harmonic transition-state theory on optB88-vdW//rev-vdW-DF2 gives the reaction IrCp(CO)2* + H* → Ir(CO)2* + CpH* on Ir(100) (remark: the same calculation in rev-vdW-DF2 missed its lab check on barriers; an adsorbate's ring lies on the surface, and has nearly left its metal; the path may rise further; only an estimate, as no saddle converged) a log10 of the forward rate constant in s⁻¹ (200 °C, per site at unit coverages) of 0.2, a log10 of the forward rate constant in s⁻¹ (300 °C, per site at unit coverages) of 2.4 and a log10 of the forward rate constant in s⁻¹ (400 °C, per site at unit coverages) of 4.0.